## TiAl3 in I4/mmm, #139, antisite–interstitial pair (Ti_Al + Al_i), energetically most favorable configuration among those sampled, TiAl3 prototype, Strukturbericht D0_22
RPBE + dilute-defect thermodynamics with r²SCAN vibrations results
remark: not checked against measurements
log10 of the equilibrium defect concentration per lattice site at 400 °C in the stoichiometric crystal: -22.2
log10 of the equilibrium defect concentration per lattice site at 400 °C with 0.2 at.% excess Al: -26.9
log10 of the equilibrium defect concentration per lattice site at 400 °C with 0.2 at.% excess Ti: -17.6